Computed values

Au at the Σ9 (221)[1-10] symmetric tilt grain boundary in fcc Cu, substituting for Cu 2.2 Å from the boundary plane, one solute atom per 0.77 nm² / r2SCAN (remark: this method missed its lab check) / segregation energy from a substitutional site in bulk Cu (negative if bound): -0.11 eV
Ag at the coincidence-lattice interface between Cu(111) and Si-terminated 3C-SiC(111), one solute atom per 0.72 nm², matched at 13:9 surface cells, rotated by 13.9°, SiC strained by -1.4% and -1.4% / PBEsol (remark: not checked against measurements; an idealized interface, with no sites tried inside the SiC) / segregation energy from a substitutional site in bulk Cu (negative if bound) (most stable site): -0.07 eV
Mn at the coincidence interface of Cu(111) with Ti(0001), one solute atom per 0.66 nm², matched at 4:3 surface cells, rotated by 30°, Ti strained by -0.6% and -0.6% / r2SCAN (remark: not checked against measurements; an idealized interface, with no sites tried inside the Ti) / segregation energy from a substitutional site in bulk Cu (negative if bound) (most stable site): 0.01 eV
silicon at the commensurate interface between Cu(111) and the Ta-terminated (0001) surface of trigonal Ta₂N, substituting for Cu 3.1 Å from the interface plane, one solute atom per 0.72 nm², matched at 13:9 surface cells, rotated by 13.9°, Ta2N strained by -1.2% and -1.2% / r2SCAN (remark: not checked against measurements; an idealized interface, with no sites tried inside the Ta2N) / segregation energy from a substitutional site in bulk Cu (negative if bound): -0.05 eV
sulfur segregated at the Cu(001)∥TiN(001) coincidence interface, most stable interstitial site, one solute atom per 0.83 nm², matched at 13:9 surface cells, rotated by 33.7°, TiN strained by 1.5% and 1.5% / r2SCAN (remark: not checked against measurements; an idealized interface, with no sites tried inside the TiN) / segregation energy from a substitutional site in bulk Cu (negative if bound): -1.28 eV
Ti at the Cu/SiO₂ coincidence phase boundary, (111) plane of Cu against the O-terminated (0001) plane of α-quartz SiO₂, one solute atom per 0.66 nm², matched at 4:1 surface cells, rotated by 0°, SiO2 strained by 2.8% and 2.8% / r2SCAN (remark: not checked against measurements; an idealized interface, with no sites tried inside the SiO2) / segregation energy from a substitutional site in bulk Cu (negative if bound) (most stable site): -3.41 eV
S at the coincidence interface of Cu(111) with Ru(0001), one solute atom per 0.72 nm², matched at 13:12 surface cells, rotated by 16.1°, Ru strained by -2.7% and -2.7% / r2SCAN (remark: not checked against measurements; an idealized interface, with no sites tried inside the Ru) / segregation energy from a substitutional site in bulk Cu (negative if bound) (most stable site): -0.60 eV
zinc at the coincidence-lattice interface of copper (111) with the nitrogen-terminated (0001) face of WC-type TaN, one solute atom per 0.66 nm², matched at 4:3 surface cells, rotated by 30°, TaN strained by -0.6% and -0.6% / r2SCAN (remark: not checked against measurements; an idealized interface, with no sites tried inside the TaN) / segregation energy from a substitutional site in bulk Cu (negative if bound) (most stable site): -0.05 eV
Ag at the coincidence interface of Cu(111) with bcc Ta(110), one solute atom per 0.78 nm², matched at 14:10 surface cells, rotated by 10.2°, Ta strained by 3.1% and -2.7% / r2SCAN (remark: not checked against measurements; an idealized interface, with no sites tried inside the Ta) / segregation energy from a substitutional site in bulk Cu (negative if bound) (most stable site): -0.17 eV
Ti at the coincidence interface of Cu(111) with N-terminated wurtzite AlN(000-1), one solute atom per 0.72 nm², matched at 13:9 surface cells, rotated by 13.9°, AlN strained by -2.2% and -2.2% / r2SCAN (remark: not checked against measurements; an idealized interface, with no sites tried inside the AlN) / segregation energy from a substitutional site in bulk Cu (negative if bound) (most stable site): -2.13 eV
Al at the coherent interface of Cu(111) with two sheets of h-BN, one solute atom per 0.66 nm², matched at 1:1 surface cells, rotated by 0°, BN strained by 0.7% and 0.7% / r2SCAN+rVV10 (remark: not checked against measurements; an idealized interface, with no sites tried inside the BN) / segregation energy from a substitutional site in bulk Cu (negative if bound) (most stable site): -0.09 eV
Al at the coincidence interface of Cu(111) with two sheets of graphene, one solute atom per 0.66 nm², matched at 12:13 surface cells, rotated by 16.1°, graphene strained by -1.5% and -1.5% / RPBE+D4 (remark: not checked against measurements; an idealized interface, with no sites tried inside the graphene) / segregation energy from a substitutional site in bulk Cu (negative if bound) (most stable site): -0.09 eV
Cl segregant at the coincidence interface between Cu(111) and β-Si₃N₄(0001), substituting on the most compressed Cu site, one solute atom per 0.50 nm², matched at 9:1 surface cells, rotated by 0°, Si3N4 strained by -0.3% and -0.3% / r2SCAN (remark: not checked against measurements; an idealized interface, with no sites tried inside the Si3N4) / segregation energy from a substitutional site in bulk Cu (negative if bound): -0.12 eV